First-principles data

1. solution-phase reaction HF + GeH4 → GeH3F + H2 (solvent: water), 1 mol dm⁻³ in pure water, undissociated forms, no explicit solvent: PBE0-D3(BJ)/SMD//B3LYP-D4 (remark: checked against only a few measurements; the continuum hydrates HF too weakly) ΔG_rxn at 25 °C -22.2 kJ mol⁻¹
2. solution-phase reaction H2O2 + GeH(OH)2(SiH3) → H2O + GeH(OH)2(OSiH3) (solvent: water), 1 mol dm⁻³ in pure water, undissociated forms, no explicit solvent: PBE0-D3(BJ)/SMD//B3LYP-D4 (remark: checked against only a few measurements) ΔG_rxn at 25 °C -434.6 kJ mol⁻¹
3. solution-phase reaction Si(OH)2(OSiH3)(CH2CH3) + HF → SiF(OH)2(CH2CH3) + SiH3(OH) (solvent: water), 1 mol dm⁻³ in pure water, undissociated forms, no explicit solvent: ωB97M-V/C-PCM//B3LYP-D4 (remark: checked against only a few measurements) ΔG_rxn at 25 °C -28.5 kJ mol⁻¹
4. HF + Ta(O)(OH)2(NHTa(O)(OH)2) → Ta(O)(OH)2(NH2) + Ta(O)F(OH)2 (in water), 1 mol dm⁻³ in pure water, undissociated forms, no explicit solvent: PBE0-D3(BJ)/SMD//B3LYP-D4 (remark: checked against only a few measurements; the continuum hydrates HF too weakly) ΔG_rxn at 25 °C -73.9 kJ mol⁻¹